clean (100) surface of tungsten, one impact of a neutral 8 eV He atom, 0° off-normal, 0 K slab, initial line of flight 0.46 Å from W in the top layer and 1.80 Å from W at z = 1.5 Å, depth z positive into the slab from the outermost host atom by r2SCAN molecular dynamics (remark: one trajectory, not a mean) -> instantaneous projectile kinetic energy (t = 20.2 fs) 6.92 eV, instantaneous projectile kinetic energy (t = 23.7 fs) 7.23 eV, instantaneous projectile kinetic energy (t = 27.2 fs) 7.41 eV, instantaneous projectile kinetic energy (t = 30.6 fs) 7.48 eV
fluorine-terminated silicon (100) in the 2×1 reconstruction (one F at each end of every dimer), one impact of a neutral 25 eV Ar atom, incident along the normal, aimed at a point 0.1 Å from the highest Si atom, on a line that passes 0.59 Å from F 1.5 Å above the top and 0.10 Å from Si at the top, slab at 0 K, depths below the host's highest atom, negative above it by r2SCAN molecular dynamics (remark: one trajectory, not a mean) -> instantaneous projectile kinetic energy (t = 1.2 fs) 25.01 eV, instantaneous projectile kinetic energy (t = 7.1 fs) 24.88 eV, instantaneous projectile kinetic energy (t = 13.1 fs) 23.14 eV, instantaneous projectile kinetic energy (t = 19.7 fs) 13.80 eV, instantaneous projectile kinetic energy (t = 21.3 fs) 11.20 eV, instantaneous projectile kinetic energy (t = 30.3 fs) 6.31 eV